Simulation summary

| formula | system | functional | shortest Hf–O bond [angstrom] | d_max(Hf–O) [angstrom] | surface–adsorbate Hf–O bond length [angstrom] |
|---|---|---|---|---|---|
| hydroxylated (001) surface of monoclinic HfO2 with 7.6 bridging OH groups per nm² | surface Hf atom (bonded to 6 O, and to O of the adsorbate; 1.2 Å below the adsorbate-free surface's top heavy atom) beside intact adsorbed N2O, θ = 0.95 nm⁻² | r²SCAN+rVV10 | 1.98 | 2.22 | 2.59 |